Computed values

Be3CdS2Se2 [R3m], on the lattice of Be3ZnS2Se2 | DFT-PBE | hole mass (harmonic mean over directions): 0.510 m_e
K2PdC2 [P-3m1, trigonal] | DFT-PBEsol (remark: doubtful) | hole mass (harmonic mean over directions): 0.744 m_e